First-principles data

HSE06 run on CuGaGe2P4 in I-4 finished: ΔE_f = -0.25 eV atom⁻¹
r²SCAN run on In2KF7 in Cmmm finished: ΔE_f = -2.90 eV atom⁻¹
r²SCAN run on MgZn4As3Br in P63mc finished: ΔE_f = -0.39 eV atom⁻¹
HSE06 run on strontium niobium oxynitride in Ima2 finished: ΔE_f = -2.36 eV atom⁻¹
r²SCAN+rVV10 run on Y3LiSiSe6S in P2_1 finished: ΔE_f = -1.73 eV atom⁻¹
r²SCAN+D4 run on AlHgCuCl6 in C2 finished: ΔE_f = -1.20 eV atom⁻¹
r²SCAN run on titanyl fluoride in P1 finished: ΔE_f = -3.53 eV atom⁻¹
r²SCAN run on Th4PdZn in I422 finished: ΔE_f = -0.34 eV atom⁻¹
r²SCAN run on CsP2ON3 in Ima2 finished: ΔE_f = -1.07 eV atom⁻¹
PBEsol run on PtLa2 in Pnma finished: ΔE_f = -0.77 eV atom⁻¹
HSE06+D3 run on CuI in P-3m1 finished: ΔE_f = -0.26 eV atom⁻¹; vs measured: CuI (cubic, F-43m): formation enthalpy -68 kJ/mol, or -0.352 eV/atom (298 K)
r²SCAN+rVV10 run on SiO2 in Pna21 finished: ΔE_f = -3.02 eV atom⁻¹; vs measured: SiO2 (alpha quartz, P3121): formation enthalpy -910.94 kJ/mol
PBEsol run on FrHBr2 in C2/m finished: ΔE_f = -1.01 eV atom⁻¹
r²SCAN run on Hg2Ca2Po in P-3m1 finished: ΔE_f = -0.93 eV atom⁻¹
r²SCAN+rVV10 run on lithium aluminum tetrafluoride in P2_1/c finished: ΔE_f = -3.68 eV atom⁻¹
r²SCAN run on AlIrSr2 in R3m finished: ΔE_f = -0.49 eV atom⁻¹